Computed values

amorphous SiO2 with 4.1 OH per nm², tricarbonyl(trimethylenemethane)ruthenium adsorbed on a full inhibitor layer of acetic acid (bound by AcOH + OH* → C2H3O2* + H2O; 3.4 per nm²), less one molecule per cell,, 1.45 nm² cell | optB88-vdW//r²SCAN+rVV10 (remark: not checked against measurements; one patch of a glass that a learned potential made; the slab has a lower form) | ΔE_ads for the molecularly adsorbed state (negative = stable): -0.79 eV
amorphous Si3N4, surface groups: 4.3 NH2/nm² + 4.3 NH/nm², HfCl4 adsorbed on a full inhibitor layer of 1,2,4-triazole (bound by triazole + NH2* → C2H2N3* + NH3; 3.4 per nm²), less one molecule per cell,, 1.16 nm² surface unit cell | HSE06-D3(BJ)//r²SCAN+rVV10 (remark: not checked against measurements; one patch of a glass that a learned potential made; the slab has a lower form) | ΔE_ads for the molecularly adsorbed state (negative = stable): -2.07 eV
clean (110) facet of W, isopropoxodimethylaluminium adsorbed on a full inhibitor layer of butanethiol (bound by BuSH → C4H9* + S* + ½ H2; 2.7 per nm²), less one molecule per cell,, 1.48 nm² surface unit cell | rev-vdW-DF2//r²SCAN+rVV10 (remark: not checked against measurements) | ΔE_ads for the molecularly adsorbed state (negative = stable): -2.06 eV
clean (0001) facet of Ru, tetrakis(ethylmethylamido)hafnium adsorbed on a full inhibitor layer of acetylacetone (enol) (bound by Hacac → C5H7O2* + ½ H2; 2.5 per nm²), less one molecule per cell,, 1.57 nm² surface unit cell | rev-vdW-DF2//r²SCAN+rVV10 (remark: not checked against measurements) | ΔE_ads for the molecularly adsorbed state (negative = stable): -1.12 eV
bare TiN(100), RuO4 adsorbed on a full inhibitor layer of HCOOH (bound by HCOOH → CHO2* + ½ H2; 5.6 per nm²), 1.78 nm² cell | rev-vdW-DF2//r²SCAN+rVV10 (remark: not checked against measurements; its electronic state is in doubt; the adsorbed precursor is ionized, so this holds only at about one per cell) | ΔE_ads for the molecularly adsorbed state (negative = stable): -0.74 eV